First-principles data

With PBE0-D3(BJ)//ωB97X-D3(BJ), we obtain for the process BCl2(NH3)(g) + e⁻ → BCl(NH3)(g) + Cl⁺(g) + 2e⁻ (remark: not checked against measurements) a thermochemical onset at 0 K of 17.54 eV.
Calculations on electron-impact ion-pair formation from gas-phase SiHClBr giving SiHBr⁺ and Cl⁻ with B2GP-PLYP-D3(BJ)//ωB97X-D3(BJ) (remark: not checked against measurements) yield a thermochemical onset at 0 K of 8.72 eV.
With B2GP-PLYP-D3(BJ)//ωB97X-D3(BJ), we obtain for gas-phase CO⁺ formation via e⁻ + W(CO)2(NH3) → W(CO)(NH3) + CO⁺ + 2e⁻ (remark: not checked against measurements) a thermochemical onset at 0 K of 16.58 eV.
Calculations on the gas-phase dissociative ionization e⁻ + NiCpH → NiH + Cp⁺ + 2 e⁻ with CCSD(T)//ωB97X-D3(BJ) (remark: not checked against measurements) yield a thermochemical onset at 0 K of 11.54 eV.
With r2SCAN-D4//ωB97X-D3(BJ), we obtain for dissociative electron attachment to gas-phase TaHF3 yielding TaHF2⁻ + F (remark: not checked against measurements) a thermochemical onset at 0 K of 5.36 eV.
With ωB97M-V//ωB97X-D3(BJ), we obtain for the gas-phase dissociative electron attachment e⁻ + SbF2 → SbF + F⁻ (remark: not checked against measurements) a thermochemical onset at 0 K of 1.17 eV.
With ωB97M-V//ωB97X-D3(BJ), we obtain for the gas-phase dissociative electron attachment e⁻ + Hmmp → CH3OCH2C(CH3)OH + CH3⁻ (parent molecule: 1-methoxy-2-methyl-2-propanol) (remark: not checked against measurements) a thermochemical onset at 0 K of 3.57 eV.
Calculations on the gas-phase dissociative electron attachment e⁻ + MoMeF → MoMe + F⁻ with ωB97M-V//ωB97X-D3(BJ) (remark: not checked against measurements) yield a thermochemical onset at 0 K of 1.89 eV.
Calculations on dissociative electron attachment to gas-phase HfCl3(OSiH3) yielding HfCl2(OSiH3)⁻ + Cl with B2GP-PLYP-D3(BJ)//ωB97X-D3(BJ) (remark: not checked against measurements) yield a thermochemical onset at 0 K of 4.14 eV.
With ωB97M-V//ωB97X-D3(BJ), we obtain for the gas-phase dissociative electron attachment e⁻ + Hf(NH2)3(NMe2) → Hf(NH2)3 + NMe2⁻ (remark: not checked against measurements) a thermochemical onset at 0 K of 3.60 eV.
With B2GP-PLYP-D3(BJ)//ωB97X-D3(BJ), we obtain for the process AsFCl(g) + e⁻ → AsF(g) + Cl⁺(g) + 2e⁻ (remark: not checked against measurements) a thermochemical onset at 0 K of 16.12 eV.
With r2SCAN-D4//ωB97X-D3(BJ), we obtain for the gas-phase dissociative ionization e⁻ + InClBr → InCl + Br⁺ + 2 e⁻ (remark: not checked against measurements) a thermochemical onset at 0 K of 13.42 eV.
With ωB97M-V//ωB97X-D3(BJ), we obtain for the gas-phase ion-pair formation e⁻ + InFBr2 → InBr2⁺ + F⁻ + e⁻ (remark: not checked against measurements) a thermochemical onset at 0 K of 8.93 eV.
Calculations on the process AlFI2(g) + e⁻ → AlFI(g) + I⁺(g) + 2e⁻ with PBE0-D3(BJ)//ωB97X-D3(BJ) (remark: not checked against measurements) yield a thermochemical onset at 0 K of 13.70 eV.
Calculations on the gas-phase ion-pair formation e⁻ + Y(tBu)Cl2 → YCl2⁻ + tBu⁺ + e⁻ with PBE0-D3(BJ)//ωB97X-D3(BJ) (remark: not checked against measurements) yield a thermochemical onset at 0 K of 7.78 eV.
Calculations on the gas-phase dissociative ionization e⁻ + VMe → V⁺ + CH3 + 2 e⁻ with r2SCAN-D4//ωB97X-D3(BJ) (remark: not checked against measurements) yield a thermochemical onset at 0 K of 9.11 eV.